DFT results

Task: estimate the B3LYP-D4/C-PCM result for the second TS of aqueous Ga–O bond scission by the HF/H3O⁺ pair in GaF2(H2O)-OGa(OH)2(H2O) (a molecular model of Ga2O3) (3 further explicit waters, etchant at 1 mol/L, its parts already together, a path on which the metal first binds the new group; at this point: H transfer).
Answer: Ga-O distance (bond to the leaving group) 2.099 Å and magnitude of the imaginary frequency 502 cm-1